At the binary-encounter-Bethe (BEB) theory on G0W0 levels//ωB97X-D3(BJ) level, gaseous HfCl3(NHtBu) (name: (tert-butylamido)trichlorohafnium) (remark: not checked against measurements) shows a rate coefficient for ionization by electron impact (Maxwell–Boltzmann distribution, k_BT_e = 2 eV) of 5e-16 m³/s, a rate coefficient for ionization by electron impact (Maxwell–Boltzmann distribution, k_BT_e = 3 eV) of 4.8e-15 m³/s, a rate coefficient for ionization by electron impact (Maxwell–Boltzmann distribution, k_BT_e = 5 eV) of 3.5e-14 m³/s and a rate coefficient for ionization by electron impact (Maxwell–Boltzmann distribution, k_BT_e = 10 eV) of 1.9e-13 m³/s.

At the RPBE level, a single Si adatom on the Rh(111) surface (remark: not checked against measurements) shows an adsorption energy relative to the free atom (negative = bound) of -5.331 eV.